{"formula": "Nb₂Pd", "sg": "Fmmm", "xc": "r2SCAN", "volume [Å³/atom]": 16.8}
{"formula": "MgIn₃", "sg": "Pm3̄m", "xc": "r2SCAN", "field gradient Vzz (Mg) [×10²¹ V/m²]": 0.00, "field gradient Vzz (In) [×10²¹ V/m²]": 3.29, "field gradient's asymmetry (In)": 0.00, "quadrupole coupling size (In) [MHz]": 61.3, "highest NQR line (In) [MHz]": 10.2}
{"formula": "MgCu2-type BaPt₂", "xc": "r2SCAN", "calculated band gap [eV]": 0.00}
{"formula": "Sr2Pd3Pt", "sg": "R-3m", "xc": "r2SCAN", "bulk modulus [GPa]": 100}
{"formula": "BaSrCa2Rh", "sg": "P4/mmm", "xc": "r2SCAN", "energy of formation [eV/atom]": -0.16}
{"formula": "CuZn₂F₆", "sg": "P4₂/mnm", "xc": "r2SCAN", "remark": "elastically unstable", "density [g/cm³]": 5.00}
{"formula": "Sr₂RhPt₃Sn₄", "sg": "P4̄m2", "xc": "r2SCAN", "electrons per atom (filled shells, Rh 4d)": 8.6, "band centre from the Fermi level (filled shells, Rh 4d) [eV]": -2.23, "electrons per atom (filled shells, Pt 5d)": 9.1, "band centre from the Fermi level (filled shells, Pt 5d) [eV]": -3.53, "electrons per atom (filled shells, Sn 5s)": 1.5, "band centre from the Fermi level (filled shells, Sn 5s) [eV]": -7.80}
{"formula": "Hf₂BN", "sg": "Cmcm", "xc": "r2SCAN", "shear modulus [GPa]": 148, "Young's modulus [GPa]": 365, "Poisson ratio": 0.24, "density [g/cm³]": 12.9, "hydrostatic bulk modulus [GPa]": 231, "universal anisotropy index": 0.33}